Computed values

| crystal | symmetry | functional | result |
|---|---|---|---|
| FrMnHP3O10 | C2 | r²SCAN+U | average Bader charge of Fr 0.95 e; average Bader charge of Mn 1.99 e; average Bader charge of H 0.67 e; average Bader charge of P 3.88 e; average Bader charge of O -1.52 e |
| BaAg₂HfS₄ | I222, No. 23 | r²SCAN+rVV10 | m*_DOS (electrons) 1.6 mₑ; effective density of states in the conduction band at 300 K 5e+19 cm⁻³; E_CB2 − E_CB1 0.38 eV; hole effective mass mh* 0.44 mₑ; effective hole mass for density of states calculations 0.44 mₑ; VB effective density of states at 300 K 7.2e+18 cm⁻³ |
| Ba₂AlTiTe₅ | Cmc2₁, No. 36 | r²SCAN+rVV10 shifted to the HSE06 gap | calculated offset of the absorption onset above the band gap 0.02 eV; threshold energy for direct absorption of 10 per micrometer 2.51 eV; direct-transition absorption coefficient α(589 nm) 2.8 per μm; ideal solar cell efficiency for a 0.5 μm thick absorber with direct absorption only 25.7 % |
| BaIr₂In₈ | C2/m, No. 12 | r²SCAN | unscreened plasma frequency 2.58 eV; root-mean-square Fermi velocity 4.47 ×10⁵ m/s; λ × ρ0 36.2 ×10⁻¹⁶ Ω m²; plasma frequency along the direction where it is lowest 2.25 eV; ħω_p (max) 2.78 eV; ρλ along the most favorable axis 30.3 ×10⁻¹⁶ Ω m² |
| YFe₃(BO₃)₄ | P3₁21, No. 152 | r²SCAN+U | K/G 2.38; compressional wave velocity 7.89 km s⁻¹; transverse acoustic velocity 4.09 km s⁻¹; average sound velocity 4.58 km s⁻¹; TD 635 K; minimum lattice thermal conductivity 1.9 W m-1 K-1 |
| Sr2Ag2Sn3 | Cmcm | r²SCAN | DOS(EF) 0.36 per eV per atom |
| RbCdCrBr₆ | P312, No. 149 | r²SCAN+U+rVV10 | Cr–Br nearest-neighbor distance 2.53 Å; Cd–Br nearest-neighbor distance 2.76 Å; Rb–Br nearest-neighbor distance 3.37 Å |
| Sc₄BBr₆ | Pbam, No. 55 | r²SCAN+rVV10 | average Bader charge of Sc 1.68 e; average Bader charge of B -2.39 e; average Bader charge of Br -0.72 e |
| TaFeCo₂ | P4/mmm, No. 123 | r²SCAN | volume 12.2 Å^3/atom |
| Hf3Ru4Ge | Pmmm | r²SCAN | intensity reflection coefficient at 450 nm 49 %; intensity reflection coefficient at 550 nm 48 %; intensity reflection coefficient at 633 nm 49 %; intensity reflection coefficient at 650 nm 49 % |
| La₃MoC₃ | Cmcm, No. 63 | r²SCAN | compression modulus 91 GPa |
| EuZrSi₃O₉ | P6̄c2, No. 188 | r²SCAN | magnetization M 0.50 Bohr magnetons per atom |
| YZr₂Rh | P4mm, No. 99 | r²SCAN | imaginary dielectric function ε2 (interband only) at 3 eV 11; imaginary dielectric function ε2 (interband only) at 5 eV 8.9 |
| Y₃SeS₂ | P3̄m1, No. 164 | r²SCAN | DOS(EF) 0.48 per eV per atom |
| LiNiH3 | Pm-3m | r²SCAN | imaginary dielectric function ε2 (interband only) at 3 eV 1.7; imaginary dielectric function ε2 (interband only) at 5 eV 1.3 |
| beta-K2SO4-type Rb₂ZnBr₄ | - | r²SCAN+rVV10 | calculated bandgap energy 4.30 eV |